Simulation summary

Task: estimate the PBEsol result for an adatom of tungsten on the C11b WSi$_2$(001) surface with silicon as the topmost layer (ideal cut, lowest-energy termination) (remark: the same calculation in r2SCAN missed its lab check on pure metals' adatoms; its lowest form is W on Si's site plus Si adatom; a lower path may exist; this ideal face wouldn't be stable in equilibrium; may not be converged with the cell's size).
Answer: activation energy of diffusion, formation plus migration (stoichiometric crystal at 300 °C) 2.85 eV